Computed values

Formula & Space group & Case & Theory & Remark & Result \\
\hline
quartz (SiO$_2$) & P3$_2$21 & $\mathrm{As_{O}}$ defect, lowest-energy structure taken separately for each charge & DFT (r2SCAN) & not checked against measurements & transition level ε(0/−) measured from the VBM 4.29 eV; pressure coefficient of the energy separation from the VBM up to the (0/-1) level 33 meV/GPa; pressure derivative of the (0/-1) level depth below the conduction-band minimum 60 meV/GPa \\
gas-phase dissociation GeCl3(NEt2) → GeCl3 + NEt2 & - & - & PBE0-D3(BJ)//ωB97X-D3(BJ) & not checked against measurements & bond cleavage energy at 0 K 2.88 eV \\
single Hf atom on freestanding 1T-SnS$_2$ monolayer with one S vacancy in the top S layer & - & - & RPBE on r²SCAN+rVV10 geometries & not checked against measurements; may not be converged; the highest hop lies on one face, not in the crossing; a lower state that displaces an atom of the sheet isn't counted & activation energy for penetration of the sheet from its lowest-energy site 3.32 eV \\
thermal ALD of Rh on Rh(211) from [RhCl(PF3)2]2, then N2H4 & - & doses: 10 Pa for 2 s then 100 Pa for 10 s, with 5 s purges & a mean-field microkinetic model on r²SCAN+rVV10//rev-vdW-DF2 (worse than guessing on published processes) & this model missed its lab check; every site acts as a step edge in the model; the slab's lower magnetic state isn't used; near this end, growth may be false, as it's under a layer whose volatility is assumed & minimum ALD-window substrate temperature (50–400 °C scanned) 50 °C \\